Simulation summary

PBE0-D3(BJ)//ωB97X-D3(BJ) run on gas-phase dissociative ionization e⁻ + Mo(NtBu)2(OH) → Mo(NtBu)2⁺ + OH + 2 e⁻ (remark: not checked against measurements) finished: thermochemical threshold energy at 0 K = 10.86 eV
CCSD(T)//ωB97X-D3(BJ) run on polar dissociation of an isolated SnCl2(AsH3) molecule to SnCl(AsH3)⁺ and Cl⁻ by electron impact (remark: not checked against measurements) finished: thermochemical threshold energy at 0 K = 6.85 eV
ωB97M-V//ωB97X-D3(BJ) run on gas-phase dissociative electron attachment e⁻ + Pd(hfac)2 → Pd(hfac)⁻ + hfac, hfac: hexafluoroacetylacetonato (remark: not checked against measurements) finished: thermochemical threshold energy at 0 K = 1.53 eV
B2GP-PLYP-D3(BJ)//ωB97X-D3(BJ) run on the gas-phase dissociative electron attachment e⁻ + COF2 → CF2⁻ + O (remark: not checked against measurements) finished: thermochemical threshold energy at 0 K = 6.53 eV
PBE0-D3(BJ)//ωB97X-D3(BJ) run on the gas-phase dissociative electron attachment e⁻ + GeH2Cl → GeH2 + Cl⁻ (remark: not checked against measurements) finished: thermochemical threshold energy at 0 K = -0.38 eV
B2GP-PLYP-D3(BJ)//ωB97X-D3(BJ) run on polar dissociation of an isolated WCl4(OH) molecule to WCl3(OH)⁺ and Cl⁻ by electron impact (remark: not checked against measurements) finished: thermochemical threshold energy at 0 K = 7.31 eV
ωB97M-V//ωB97X-D3(BJ) run on gas-phase dissociative electron attachment e⁻ + TaCl5(SMe2) → TaCl4(SMe2) + Cl⁻ (remark: not checked against measurements) finished: thermochemical threshold energy at 0 K = -0.08 eV
ωB97M-V//ωB97X-D3(BJ) run on the gas-phase dissociative electron attachment e⁻ + ScH → Sc + H⁻ (remark: not checked against measurements; a ground state's spin is unsure; spin-contaminated) finished: thermochemical threshold energy at 0 K = 1.52 eV
PBE0-D3(BJ)//ωB97X-D3(BJ) run on e + SiH2ClBr → H + SiHClBr+ + 2e (dissociative ionization, gas phase) (remark: not checked against measurements) finished: thermochemical threshold energy at 0 K = 11.43 eV
ωB97M-V//ωB97X-D3(BJ) run on H⁻ production by DEA to gas-phase SiH(NSi2H6) with Si(NSi2H6) as the neutral fragment (remark: not checked against measurements) finished: thermochemical threshold energy at 0 K = 2.48 eV
CCSD(T)//ωB97X-D3(BJ) run on e + SrBr2 → Br + SrBr+ + 2e (dissociative ionization, gas phase) (remark: not checked against measurements) finished: thermochemical threshold energy at 0 K = 9.91 eV
PBE0-D3(BJ)//ωB97X-D3(BJ) run on gas-phase ion-pair formation e⁻ + GaMe2(dmae) → GaMe2⁻ + dmae⁺ (rearranged) + e⁻, dmae: 2-dimethylaminoethoxo (remark: not checked against measurements) finished: thermochemical threshold energy at 0 K = 8.60 eV